DFT results

Calculations on the neutral V(Ca) defect in Ca2Ir4Ga3Al [P-4m2, tetragonal] (supercell of 30 atoms) with r2SCAN meta-GGA yield an average outward relaxation of the first-neighbor shell around the defect of -0.020 Å and a maximum host-atom displacement Δr_max of 0.079 Å.

With vdW-DF-cx, we obtain for a neutral In-on-P antisite (site 1 of 4) in InAl3P4 [R3m] (32-atom cell, from the pure elements) (remark: doubtful: it includes the strain energy of another functional's geometry) a formation energy of 2.71 eV.

With DFT (PBEsol), we obtain for the (110) surface of Zr3Ti2Zn [P4/mmm, tetragonal] (4.3 Å slab) a vacuum work function of 3.88 eV.

With HSE06 hybrid DFT, we obtain for a (10-10)-oriented slab of ScPtSn (about 8 Å thick, with palladium in place of the outermost platinum) a density of states within about 0.2 eV of the Fermi energy of 0.576 states/eV per atom.

Calculations on Ga substituting for Ge in TiGeN2O [Cc] (1 in 6) with optPBE-vdW (remark: doubtful: it includes the strain energy of another functional's geometry) yield a substitution energy E_sub of 1.10 eV.

With r2SCAN meta-GGA, we obtain for the neutral Ga(Pt) defect (site 3 of 3) in La2YPt4Ga3 [C222, orthorhombic] (30-atom supercell, referenced to the pure elements) (remark: doubtful: it includes the strain energy of another functional's geometry) a formation energy of 1.50 eV.

With r2SCAN meta-GGA, we obtain for the P(Si) defect (site 1 of 2) in Sn3Ge2Si [Pmm2, orthorhombic] (1 out of 4) a lattice parameter a of 4.359 Å, a b-axis lattice constant of 4.277 Å, a unit-cell parameter c of 18.21 Å, a mean distance between the dopant and its 4 nearest neighbours of 2.560 Å and a volume change per atom of 0.269 %.

With rVV10, we obtain for Hg7BiO8 [Cm, monoclinic] (near configuration) a pair interaction energy (negative = attractive) of -0.168 eV.

With mBEEF, we obtain for the (100) surface of Ag3Cu [P4/nmm] (8.5 Å film) (remark: doubtful) a vacuum work function of 4.21 eV.

Calculations on the (010) surface of ordered InP0.5Sb0.5 [Cm, monoclinic] (10.9 Å slab) with PET-OMat-S (machine-learned potential) yield a surface energy γ of 0.40 J/m2.

Calculations on wadsleyite (dimagnesium silicate) with DFT-LDA yield a calculated largest energy gap near the Fermi level of 4.712 eV and a calculated energy gap between occupied and unoccupied states of 4.712 eV. Experimentally, Mg2SiO4 (forsterite, olivine, Pnma) has a band gap of 8.8 eV (approximate).

With DFT (PBEsol), we obtain for Ga substituting for Al (8-fold site) in HfMnIr2Co2Al2 [P-4m2] (1 in 8) a density of states within about 0.4 eV of the Fermi energy of 0.311 states/eV per atom, a spin polarization P close to the Fermi level of 46.23 %, a total magnetization of the cell of 20 Bohr magnetons and a maximum local spin moment of 3.093 Bohr magnetons.

With rVV10, we obtain for NbWS3Se [P2_1/m, monoclinic] (remark: without LO-TO splitting) a highest phonon wavenumber at q = 0 (without LO–TO splitting) of 379 cm^-1.

With DFT (PBEsol), we obtain for Ti2VMoC4 [R3m, rhombohedral] a density of states within about 0.4 eV of the Fermi energy of 0.424 states/eV per atom.

Calculations on the neutral Rh(i) defect in Sc2Rh5P2 [P4/mmm, tetragonal] (supercell of 36 atoms) with r2SCAN meta-GGA yield a maximum host-atom displacement Δr_max of 0.818 Å.

With r2SCAN meta-GGA, we obtain for RhMnNi2Se8 [C2/m] (remark: not the ground state; doubtful: it includes the strain energy of another functional's geometry) a mixing enthalpy with respect to P-3m1 RhNi3Se8 and P-3m1 RhMn3Se8 of 15.46 meV per atom.